| crystal | space group | theory | formation enthalpy [eV per atom] |
|---|---|---|---|
| Cu2MnSb | Fm-3m, cubic | DFT (r2SCAN) | 0.15 |
| AgNaS | P63/mmc, hexagonal | PET-OMAD-S (machine-learned potential) | -0.57 |